(110) Sc3RuPd2 surface (P4/mmm, tetragonal), thickness t = 9.1 Å by r2SCAN → mean distance to the nearest neighbour 2.719 Å, distance between the film's outermost nuclei 6.978 Å, shortest distance between two atoms 2.628 Å
TaMn2Co3 (Cmmm), (010) surface, 12.3 Å film by PBEsol → mean distance to the nearest neighbour 2.437 Å, distance between the film's outermost nuclei 10.39 Å, shortest distance between two atoms 2.327 Å
(100) PdPb2 surface (I4/mcm, tetragonal), thickness t = 6.9 Å by r2SCAN → mean distance to the nearest neighbour 2.772 Å, distance between the film's outermost nuclei 5.308 Å, shortest distance between two atoms 2.756 Å
(0001) ilmenite ZnSnO3 surface, thickness t = 9.4 Å by r2SCAN → mean distance to the nearest neighbour 1.978 Å, distance between the film's outermost nuclei 7.383 Å, shortest distance between two atoms 1.890 Å
SrPb2O2Cl2 (C2/m, monoclinic), nanosheet, 1 ML by r²SCAN+rVV10 → mean distance to the nearest neighbour 2.442 Å, height between the outermost atoms 3.911 Å, lattice constant a 3.894 Å, lattice constant b 13.38 Å
(101) RhNi2Zn3 surface (P4/mmm, tetragonal), thickness t = 11.0 Å by r2SCAN → mean distance to the nearest neighbour 2.457 Å, distance between the film's outermost nuclei 9.922 Å, shortest distance between two atoms 2.360 Å
(11-20) RhCu3Al6 surface (P3m1, trigonal), thickness t = 4.1 Å by r2SCAN → mean distance to the nearest neighbour 2.465 Å, distance between the film's outermost nuclei 2.233 Å, shortest distance between two atoms 2.439 Å
CsICl6 (R-3m), (11-20) surface, 15.0 Å film by HSE06 → mean distance to the nearest neighbour 2.616 Å, distance between the film's outermost nuclei 13.85 Å, shortest distance between two atoms 2.445 Å